We ran HSE06 hybrid DFT on Ag2SiSe3 [P2_1/c] and found that its calculated band-gap energy is 1.7 eV.